{"formula": "Y6AgIn", "sg": "I4/mmm", "xc": "DFT-r2SCAN", "Ag-site V_zz [×10²¹ V/m²]": -5.32, "quadrupole asymmetry parameter for silver": 0.00, "In-site V_zz [×10²¹ V/m²]": -0.45, "quadrupole asymmetry parameter for indium": 0.00, "magnitude of e²qQ/h at the In site [MHz]": 8.38, "highest pure quadrupole resonance frequency of indium [MHz]": 1.40}
{"formula": "KMgZnCl5", "sg": "C2/c", "xc": "r2SCAN+rVV10", "K-site V_zz [×10²¹ V/m²]": 2.00, "quadrupole asymmetry parameter for potassium": 0.14, "magnitude of e²qQ/h at the K site [MHz]": 2.91, "highest pure quadrupole resonance frequency of potassium [MHz]": 1.46, "Mg-site V_zz [×10²¹ V/m²]": -1.48, "quadrupole asymmetry parameter for magnesium": 0.43}
{"formula": "Li3AgCl4", "sg": "Pmn21", "xc": "DFT-r2SCAN", "Ag-site V_zz [×10²¹ V/m²]": 0.30, "quadrupole asymmetry parameter for silver": 0.48}
{"formula": "Y4Mg3Pd", "sg": "P4/mmm", "xc": "DFT-r2SCAN", "Pd-site V_zz [×10²¹ V/m²]": -3.94, "quadrupole asymmetry parameter for palladium": 0.00, "magnitude of e²qQ/h at the Pd site [MHz]": 62.9, "highest pure quadrupole resonance frequency of palladium [MHz]": 18.9}